Computed values

amorphous multicomponent oxide with In, Ga and Zn cations in a mole ratio of 1:3:2, O atom (bonded to 2 Ga and 1 Zn; 3.10 Å from the defect) at an O vacancy (charge +2; the missing O was bonded to 2 Ga and 1 Zn; nearest metals Ga at 2.3 Å, Zn at 2.7 Å, Ga at 3.2 Å, Ga at 3.4 Å and Zn at 3.5 Å) / HSE06 on r²SCAN geometries (remark: such values missed their lab check; a learned potential made the glass) / quadrupole coupling C_Q of ¹⁷O -4.73 MHz
ZrSiO4 (I41/amd), N on O's site, charge 0, spin 1/2, about Cs symmetry, nucleus: O with 1 Si at 1.63 Å and 2 Zr at 2.13 to 2.29 Å, 2.83 Å from the atom with the most spin, mean of 2 alike / PBEsol on HSE06 geometries (remark: the sign means little, as η is near 1) / quadrupole coupling eQVzz/h of ¹⁷O -2.32 MHz